Computed values

formula  symmetry  system  theory  remark  result
RhNi4  I4/m  (110) surface, 7.9 Å film  HSE06  doubtful: it includes the strain energy of another functional's geometry  specific surface energy 1.77 J/m2
ordered ZrSe$_{1.5}$Te$_{0.5}$  C2/m, monoclinic  -  rVV10  -  average DOS within approximately ±0.4 eV of the Fermi level 0.231 states/eV per atom
In5GaP4Sb2  Cm  neutral Sb-on-In antisite (site 3 of 5), 36-atom cell, from the pure elements  GAM  doubtful: it includes the strain energy of another functional's geometry  formation energy E$_f$ 1.53 eV
BaAu$_4$Bi  F-43m, cubic  $\mathrm{Sr_{Ba}}$ defect, Sr doping level: 25%  HISS  -  average DOS within approximately ±0.4 eV of the Fermi level 0.245 states/eV per atom
HfTi3O8  Cm  Ta substituting for Ti (site 2 of 3), 1 in 9  HSE06  -  calculated largest energy gap near the Fermi level 3.778 eV; calculated energy gap between occupied and unoccupied states 0.000 eV
TiWNi$_2$Si$_2$  P2$_1$/m, monoclinic  -  OFR2  -  average DOS within approximately ±0.4 eV of the Fermi level 0.617 states/eV per atom
YZrN2  P4/mmm  -  PBEsol  -  average DOS within approximately ±0.4 eV of the Fermi level 0.235 states/eV per atom
ordered W$_{0.625}$Mo$_{0.375}$  P4/mmm, tetragonal  (110) surface plane, d$_{slab}$ = 11.1 Å  HSE12s  doubtful: it includes the strain energy of another functional's geometry  specific surface energy 3.68 J/m2
Pd6NiCu  P4/mmm  neutral Ni-on-Cu antisite, 32-atom cell  PBEsol  -  average DOS within approximately ±0.4 eV of the Fermi level 1.448 states/eV per atom; spin polarisation near the Fermi level -28.76 %; largest local magnetic moment (spin contribution) 0.779 μB
NiCu$_5$Al$_2$  P4/mmm, tetragonal  neutral $\mathrm{Al_{Cu}}$ defect (next to 4 Al, 6 Cu and 2 Ni), 32-atom supercell, elemental reference states  PBEsol  -  formation energy E$_f$ -0.48 eV
HfTa$_2$C$_2$  Immm, orthorhombic  (010) surface plane, d$_{slab}$ = 6.5 Å  PET-OMAD-S (machine-learned potential)  -  specific surface energy 2.37 J/m2
InGa2AsSb2  Pm  neutral Ga vacancy (site 1 of 4), 24-atom cell, from the pure elements  HSE06  doubtful: it includes the strain energy of another functional's geometry  formation energy E$_f$ 2.41 eV